We ran r²SCAN on an O atom (bonded to 1 Ga and 3 Zn at 1.86 to 2.20 Å) in amorphous Ga-Zn oxide (Ga:Zn = 1:2) (defect-free, quenched sample 2) (remark: such values missed their lab check; a learned potential made the glass) and found that its ¹⁷O C_Q is -2.53 MHz and its electric-field-gradient (EFG) asymmetry η is 0.65.

We ran HSE06 on r2SCAN geometries on an O atom (bonded to 1 In and 2 Ga; 2.88 Å from the defect) at an O vacancy holding two H (charge 0; as two H on metals; the missing O was bonded to 3 In and 1 Zn; nearest metals In at 1.8 Å, Zn at 2.0 Å, In at 2.2 Å, In at 2.6 Å and Ga at 3.5 Å) in InGaZnO4 with an amorphous structure (remark: such values missed their lab check; a learned potential made the glass; includes a lasting rearrangement of the glass) and found that its ¹⁷O C_Q is 5.57 MHz.

When a Si dangling bond backed by two O and one Si near the SiO2/Si(110) interface (1.4 Å into the amorphous SiO2 from interface 1, total charge 0, reaction: Si-H → bare Si + H on a nearby anion) is calculated with HSE06 + transition-state theory with a kT/h prefactor (remark: one path at one site in one model; this method missed its lab check), the common logarithm of the forward rate coefficient in s⁻¹, with zero-point correction, at 125 °C is -29.6, the common logarithm of the forward rate coefficient in s⁻¹, with zero-point correction, at 400 °C is -12.0, the zero-point-corrected log10 of the reverse reaction rate in s⁻¹ at 125 °C is 3.2 and the zero-point-corrected log10 of the reverse reaction rate in s⁻¹ at 400 °C is 7.4.

When the gas-phase dissociative electron attachment e⁻ + tBuSH → CH3C(CH2)(CH3)SH + H⁻ (parent molecule: tert-butanethiol) is calculated with B2GP-PLYP-D3(BJ)//ωB97X-D3(BJ) (remark: not checked against measurements), the Eth (thermochemical, 0 K) is 3.67 eV.

When the band of the umbrella of SiH3 bonded to Si (2 modes per cell) at the reacting site after the step Si2H6(g) → SiH3* + SiH3* (at an adatom and the nearest rest atom (bare Si and bare Si)) on clean Si(111)-2×2 with adatoms (1.5 nm² cell) is calculated with r2SCAN+rVV10 (remark: the product may have lower forms), the harmonic wavenumber of the lowest mode in the band is 846 cm-1 and the max. harmonic freq. in the band is 865 cm-1.

When a (110) superlattice of rock-salt MgO and CaO (3 and 1 cation planes in turn, stress-free) is calculated with PBEsol (remark: not checked against measurements), the energy relative to 0.75 rock-salt MgO + 0.25 rock-salt CaO is 172.2 meV per formula unit.

We ran r2SCAN+rVV10 on one Ne atom in amorphous-phase Al2O3 (at one cell's lowest site, centred 2.51 Å from the nearest atom of the undisturbed glass, closest contact Ne to O 2.60 Å) (remark: not checked against measurements; a learned potential made the glass) and found that its ΔE_sol (free gas → dissolved state, negative if exothermic) is 0.14 eV and its ZPE correction to the solution energy is 0.03 eV.

We ran r2SCAN+rVV10 on the reaction Ru(tmm)(CO)2* + H2 → Ru(tmm)(CO)(H2)* + CO on AlN(0001), with NH2 on three in four of the top Al atoms and NH3 on the rest, carrying the product of Ru(tmm)(CO)3 → Ru(tmm)(CO)2* + CO (1.00 nm² cell) (remark: not checked against measurements; the adsorbed and transition states count from slightly different forms of the surface; the polar slab has an unscreened field; the precursor's own reaction is doubtful; the reference surface relaxed to a lower form) and found that its Ea from the adsorbed state is 2.13 eV.

When the reaction H2* → 2 H* on Mo(110) precovered with 1.1 PhEt per nm² (1.75 nm² cell, PhEt: ethylbenzene) is calculated with harmonic transition-state theory on rev-vdW-DF2 (remark: this method missed its lab check on clean surfaces' barriers; it may split as it lands), the log₁₀ of the forward rate constant kf (s⁻¹) at 200 °C is 13.0, the log₁₀ of the forward rate constant kf (s⁻¹) at 300 °C is 13.1 and the log₁₀ of the forward rate constant kf (s⁻¹) at 400 °C is 13.1.

We ran transition-state theory on CCSD(T)//PBE0-D3(BJ) on the gas-phase reaction Al(nBu)Cl2 → AlHCl2 + C4H8 (C4H8: 1-butene) (remark: not checked against measurements) and found that its base-10 logarithm of the high-pressure limiting rate constant (in s⁻¹) at 200 °C is -2.8, its base-10 logarithm of the high-pressure limiting rate constant (in s⁻¹) at 300 °C is 0.0 and its base-10 logarithm of the high-pressure limiting rate constant (in s⁻¹) at 400 °C is 2.0.

When an O vacancy near the interface of amorphous SiO2 on amorphous InGaZnO4 (model 2) (3.4 Å into the amorphous InGaZnO4 from interface 2, total charge 0, reaction: the O vacancy + H2 → 2 H on its cations) is calculated with r²SCAN (remark: one path at one site in one model; only H's modes are counted; not checked against measurements), the zero-point energy of the transition state minus that of the reactant state, with hydrogen is -0.106 eV, the change in forward barrier height due to zero-point energy, deuterated is -0.075 eV, the zero-point vibrational energy correction to the reverse activation barrier, ordinary hydrogen (¹H) is -0.063 eV, the change in reverse barrier height due to zero-point energy, D case is -0.045 eV, the ZPE correction to the reaction energy (H) is -0.043 eV and the reaction ZPE change, products minus reactants, with D is -0.030 eV.

When a substitutional gallium dopant in diamond (C) (net spin 1 μB at charge 0 and 0 μB at charge -1) is calculated with DD-r2SCAN (remark: such values missed their lab check), the photon energy of vertical emission on electron capture at charge 0, if radiative is 4.20 eV, the vertical excitation energy from the defect level to the CBM, initial charge state -1 is 4.69 eV, the vertical PL energy, valence band hole captured by the defect at q = -1 is 0.90 eV and the E_opt (vertical), hole photoionization to the valence band from charge 0 is 1.38 eV.

When a Ga atom (neighbours O at 1.83, 1.85 and 1.86 Å; nearest metal Ga at 3.02 Å; 1.81 Å from the defect) at an O vacancy (charge +1; the missing O was bonded to 2 Ga and 1 Zn; nearest metals Ga at 1.8 Å, Ga at 1.9 Å, Zn at 2.7 Å, Ga at 3.5 Å and Zn at 3.6 Å) in amorphous 1:3:2 indium-gallium-zinc oxide is calculated with HSE06 on r2SCAN geometries (remark: a learned potential made the glass; this form is never the stable one in HSE06), the local s spin magnetization inside the PAW sphere is 0.044 electrons, the on-site p spin magnetisation within the PAW radius is 0.077 electrons and the local d spin magnetization in the PAW sphere is 0.013 electrons.

We ran r2SCAN+rVV10 on SiMe3(NEt2) adsorbed on α-cristobalite SiO2(101) with 2.4 OSiMe3 and 2.4 OH per nm² (coverage 0.61 per nm², intact) (remark: one of several forms of this termination) and found that its energy cost of deforming the surface to its adsorbed geometry is 0.05 eV, its deformation energy of the adsorbate is 0.01 eV, its interaction energy between the distorted adsorbate and distorted surface is -0.62 eV and its nonlocal correlation contribution to the adsorption energy (dispersion) is -0.44 eV.

When the band of the symmetric N-H stretch of NH2 bonded to Si (one mode per cell) at the reacting site after the step Mo(CO)6 → Mo(CO)5* + CO on β-Si3N4(0001) surface terminated with 6.0 NH2 and 6.0 NH per nm² (1.5 nm² cell) is calculated with PBEsol (remark: not checked against measurements; the product may have lower forms), the infrared intensity I⊥ (per cell, field perpendicular to the surface plane) is 0.6 km/mol.

We ran PBEsol on r2SCAN geometries on one impact of a neutral 25 eV Ar atom on fluorinated monoclinic HfO2(-111), with 18.3 F per nm² (incident along the normal, aimed at a point 0.1 Å from the highest Hf atom, on a line that passes 0.54 Å from F 1.8 Å above the top and 0.10 Å from Hf at the top, slab at 0 K, at the moment of the greatest force on the projectile) (remark: not checked against measurements; one trajectory, not a mean) and found that its potential energy relative to the slab at rest and the projectile at infinity is 8.63 eV.

When CHCHCHCHCH adsorbate on TaSi2(10-12), Si-terminated is calculated with rev-vdW-DF2, the minimum adsorbate–surface C–Si distance is 1.86 angstrom, the minimum adsorbate–surface C–Ta distance is 2.38 angstrom and the longest C-C bond length in the adsorbate is 1.45 angstrom.

We ran ωB97M(2) with measured sublimation enthalpies on the reaction 1/2 [RhCl(PF3)2]2(g) + 1/2 HCOOH(g) → Rh(s) + 2 PF3(g) + 1/2 CO2(g) + HCl(g) (remark: the same calculation in ωB97M-V missed its lab check) and found that its enthalpy change of the reaction at 298 K is 1.01 eV.

We ran ωB97M-V//ωB97X-D3(BJ) on gaseous IrCp(NMe3)⁺ (rearranged, cation of: (cyclopentadienyl)(trimethylamine)iridium) and found that its spin multiplicity of the ground state is 2.

We ran r2SCAN + transition-state theory with a kT/h prefactor on a dangling-bond center P2O≡In• near the interface between Al2O3 and an In-terminated InP(001) substrate (0.4 Å into the InP from interface 2, the lower cation-terminated (001) face of InP against Al2O3, total charge 0, reaction: In-H → bare In + H in a nearby bond) (remark: one path at one site in one model; the bonds that change differ from those named; the products have a lower arrangement; not checked against measurements) and found that its zero-point-corrected log10 of the reverse reaction rate in s⁻¹ at 125 °C is 2.6 and its zero-point-corrected log10 of the reverse reaction rate in s⁻¹ at 400 °C is 7.0.

When substitutional gallium on the silicon site in 4H-SiC (space group P6_3mc, No. 186) (4H polytype, charge 0, spin 1/2, on the hexagonal site of Si, about C1 symmetry, nucleus: Ga with 4 C at 1.98 to 2.06 Å, part of the defect, 2.06 Å from the atom with the most spin) is calculated with DD-PBE0 on HSE06 geometries, the ⁶⁹Ga quadrupole coupling constant is 26.0 MHz and the N↑ − N↓ in the atom's Voronoi cell is 0.025 electrons.

We ran scalar-relativistic MP2 on an isolated C⁰–Si⁰ atom pair (lowest electronic state found, classical scattering by the repulsive part of the potential, by centre-of-mass energy) (remark: not checked against measurements; less sure, as one determinant describes the pair poorly) and found that its momentum-transfer cross section at 100 eV is 1.80 Å², its momentum-transfer cross section at 300 eV is 0.896 Å², its momentum-transfer cross section at 1000 eV is 0.374 Å² and its momentum-transfer cross section at 3000 eV is 0.135 Å².

When (diisopropylamino)silane adsorbed on a full inhibitor layer of butanethiol (bound by BuSH → C4H9S* + ½ H2; 5.7 per nm²), less one molecule per cell, on clean (0001) facet of Ru (1.57 nm² cell) is calculated with rev-vdW-DF2//r2SCAN+rVV10 (remark: not checked against measurements), the adsorption energy for molecular (undissociated) adsorption, negative if favourable is -0.52 eV.

When the surface reaction CHNH_ads → CH_ads + NH_ads at the Al/Co-terminated (110) surface of CoAl is calculated with RPBE//rev-vdW-DF2 (remark: not checked against measurements), the reaction energy relative to isolated adsorbed species, without coadsorbate interactions is -0.19 eV.